Calculated properties

With r2SCAN+SOC, we obtain for the (10-10) surface of Mg3Y2Au4 (P-3m1) (8.2 Å film) a work function φ of 3.43 eV.
Calculations on the (010) surface of Ru2PtCuAl2 (Cmmm) (12.6 Å film) with HSE06 yield a work function φ of 5.03 eV.
Calculations on the (001) surface of Ta2MoGe2Si4 (C2) (19.8 Å film) with LDA yield a work function φ of 4.42 eV.
Calculations on CuAsSe (100) (Pnma) (17.4 Å thick layer) with r2SCAN+SOC yield a work function φ of 4.44 eV.
With PBEsol, we obtain for ScZr<sub>2</sub>Zn<sub>6</sub> (10-10) (P6/mmm) (19.2 Å thick layer) a work function φ of 4.39 eV.
With r2SCAN+rVV10, we obtain for MoRu<sub>4</sub>Co (11-20) (P-6m2) (5.4 Å thick layer) a work function φ of 4.52 eV.
Calculations on the (100) surface of Nb2S (C2/m) (20.4 Å film) with r2SCAN+SOC yield a work function φ of 3.94 eV.
Calculations on BaAg<sub>2</sub> (11-20) (P6/mmm) (14.4 Å thick layer) with HSE06 yield a work function φ of 2.85 eV.
Calculations on the (11-20) surface of Zr4AlC2Sb (P-6m2) (6.7 Å film) with LDA yield a work function φ of 3.67 eV.
Calculations on the (0001) surface of NiAu4Sn10 (R-3m) (19.9 Å film) with PBEsol yield a work function φ of 4.09 eV.
Calculations on a thin (100)-oriented layer of CoPt<sub>2</sub>Ni<sub>4</sub> (thickness ≈ 8 Å, indices referred to the ordered cell, Fe substituted for the outermost Pt) with PBEsol yield a work function φ of 4.61 eV.
Calculations on a thin (111)-oriented layer of niobium (≈11-Å-thick layer) with HSE06 yield a work function φ of 4.19 eV.
With r2SCAN+D3(BJ), we obtain for V<sub>4</sub>GaGeC<sub>2</sub> (11-20) (P-6m2) (7.3 Å thick layer) a work function φ of 4.00 eV.
With SCAN+rVV10, we obtain for Mg<sub>8</sub>LaSb<sub>6</sub> (10-11) (R-3) (13.3 Å thick layer) a work function φ of 3.91 eV.
Calculations on V<sub>2</sub>MoRu<sub>3</sub> (101) (P4/mmm) (11.1 Å thick layer) with PBEsol yield a work function φ of 4.01 eV.
With rVV10, we obtain for a two-dimensional crystal of YInSe<sub>3</sub> (R3m) (2-layer slab) (remark: doubtful) a work function φ of 4.15 eV.
With PBEsol, we obtain for La<sub>2</sub>PdAl<sub>2</sub> (110) (C2/m) (8.4 Å thick layer) a work function φ of 3.33 eV.
Calculations on BaIrIn<sub>2</sub> (001) (Cmcm) (4.0 Å thick layer) with PBEsol yield a work function φ of 3.43 eV.
With PBEsol, we obtain for a neutral hafnium-site vacancy in a sheet of Ag<sub>2</sub>HfCl<sub>6</sub> (supercell of 36 atoms) a work function φ of 6.44 eV.
Calculations on Ta<sub>2</sub>NbRu<sub>2</sub>Cu (110) (P4mm) (4.3 Å thick layer) with HSE12s yield a work function φ of 4.46 eV.
With HSE06, we obtain for Mg<sub>2</sub>Sc<sub>2</sub>Cu (110) (I4/mmm) (6.9 Å thick layer) a work function φ of 3.34 eV.
Calculations on RbMnSe<sub>2</sub> (100) (I-4m2) (5.9 Å thick layer) with r2SCAN yield a work function φ of 4.03 eV.
With BEEF-vdW, we obtain for the (101) surface of Fe2CoB2 (P4/mbm) (6.3 Å film) a work function φ of 4.82 eV.
With HSEsol, we obtain for Ca<sub>4</sub>S<sub>3</sub> (10-11) (R-3m) (10.2 Å thick layer) (remark: doubtful) a work function φ of 3.78 eV.
With HSE06, we obtain for a thin (100)-oriented layer of Au<sub>2</sub>Cu<sub>8</sub>Ge (thickness ≈ 13 Å, indices referred to the ordered cell, Pt substituted for the outermost Au) a work function φ of 4.88 eV.
With PBEsol+D3, we obtain for MgGa<sub>2</sub>GeN<sub>4</sub> (100) (I-42m) (4.6 Å thick layer) a work function φ of 5.46 eV.
With r2SCAN, we obtain for the (11-20) surface of YCu2As2 (P-3m1) (4.0 Å film) a work function φ of 4.43 eV.
Calculations on U<sub>2</sub>RhC<sub>2</sub> (001) (I4/mmm) (12.3 Å thick layer) with mBEEF (remark: doubtful) yield a work function φ of 3.21 eV.
Calculations on Ta<sub>3</sub>C<sub>2</sub> (11-20) (R-3m) (6.2 Å thick layer) with PBEsol yield a work function φ of 3.82 eV.
With r2SCAN, we obtain for the (110) surface of Hf4MoPd3 (P4/mmm) (6.9 Å film) a work function φ of 4.06 eV.
Calculations on IrAsTe (110) (P2<sub>1</sub>/c) (13.1 Å thick layer) with SCAN+rVV10 yield a work function φ of 4.69 eV.
Calculations on Ta<sub>4</sub>FePt (101) (P4/mcc) (7.9 Å thick layer) with r2SCAN yield a work function φ of 4.36 eV.